First-principles data

Q: What does DFT (PBE) give for a neutral P vacancy in LaRu2P2 in I4/mmm (25-atom cell)?
A: The mean outward shift of the defect site's first shell of neighbours is 0.052 Å and the largest shift of a host atom is 0.076 Å.

Task: estimate the DFT (r2SCAN) result for dhcp Al.
Answer: lattice constant a 2.818 Å and lattice constant c 9.261 Å